Q: What does r²SCAN ΔSCF on r²SCAN+rVV10 geometries give for a Cl atom (bonded to 2 Zr of the surface) of reacted SiMe2Cl2 (split into C2H6ClSi (on O and Zr) and Cl (on Zr)) on clean monoclinic ZrO2(-111) surface (at a coverage of 0.75/nm²) (remark: its lab check passed, but had no case like this; other products may be lower)?
A: The Cl 2p3/2 binding energy (referenced to the vacuum level of the adsorbate-free surface, calibrated to one measured line) is 203.35 eV.

Q: What does r²SCAN ΔSCF on r²SCAN+rVV10 geometries give for a Cl atom (bonded to Hf; one of 2 alike) of intact adsorbed HfCl4 on bare zinc-blende ZnS(110) (at a coverage of 0.82/nm²) (remark: its lab check passed, but had no case like this)?
A: The Cl 2p3/2 binding energy (referenced to the vacuum level of the adsorbate-free surface, calibrated to one measured line) is 204.19 eV.